[PBEsol] InMg₅ (R32): density of states within about 0.2 eV of the Fermi level = 0.432 states/eV per atom
[HSE06] LaOsGe3 (I4mm): density of states within about 0.2 eV of the Fermi level = 0.304 states/eV per atom
[r2SCAN+rVV10] As₃Fe₂Ti₄ (Amm2), (010) slab, 22.1 Å thick film (remark: doubtful): density of states within about 0.2 eV of the Fermi level = 0.548 states/eV per atom, spin polarisation near the Fermi level = -30.42 %, largest spin moment on one atom = 3.024 μB
[MGGAC] AuNbRh (I4mm), (110) slab, 4.7 Å thick film: density of states within about 0.2 eV of the Fermi level = 0.784 states/eV per atom
[r2SCAN] In2Ge (Fm-3m), (110) surface, 11.9 Å film: density of states within about 0.2 eV of the Fermi level = 0.513 states/eV per atom
[PBEsol] BaIr2Sn2 (P4/nmm), (100) surface, 9.1 Å film: density of states within about 0.2 eV of the Fermi level = 0.601 states/eV per atom
[MS-B86bl] Hf₂Se₄Te₂Ti (Cm), two-dimensional crystal, layer number N = 1: density of states within about 0.2 eV of the Fermi level = 0.240 states/eV per atom
[r2SCAN] As₂Pd₄Sc (P4₂/mnm), (001) slab, 10.0 Å thick film: density of states within about 0.2 eV of the Fermi level = 0.529 states/eV per atom
[PBEsol] Ca₃Pd (Pnma), (100) slab, 7.7 Å thick film (remark: doubtful): density of states within about 0.2 eV of the Fermi level = 0.798 states/eV per atom
[HSE06] Co₂NiTa (I4̄m2), (100) slab, 3.6 Å thick film: density of states within about 0.2 eV of the Fermi level = 0.226 states/eV per atom, spin polarisation near the Fermi level = 15.58 %, largest spin moment on one atom = 1.723 μB
[PBEsol] PdTa (P4/nmm), (100) slab, 6.6 Å thick film: density of states within about 0.2 eV of the Fermi level = 1.293 states/eV per atom
[SOGGA] Cu₂Si₂Yb, thin (100)-oriented layer, thickness of about 8 Å, with substitution of the outermost Cu by Au: density of states within about 0.2 eV of the Fermi level = 0.425 states/eV per atom